BEEF-vdW gives a neutral Cu vacancy (VCu) in AuAgCuIn3 intermetallic (space group C2/m, monoclinic) (36-atom cell, from the pure elements) (remark: doubtful: it includes the strain energy of another functional's geometry) a formation energy of -0.11 eV. PBEsol predicts that a neutral Pt vacancy (VPt) (next to 4 Mo and 8 W) in W3Mo3Pt2 intermetallic (space group P-4m2, tetragonal) (32-atom cell, from the pure elements) has a formation energy of 4.42 eV. PBEsol predicts that neutral Zr on the Nb site (ZrNb) in Zr2TiNbN4 (zirconium titanium niobium nitride) (space group P-6m2, hexagonal) (72-atom cell, from the pure elements) has a formation energy of -1.12 eV. r²SCAN predicts that a neutral Al interstitial (Al_{i}) in InGa2AlSb4 (indium gallium aluminum antimonide) (space group P-42m, tetragonal) (32-atom cell, from the pure elements) has a formation energy of 2.55 eV.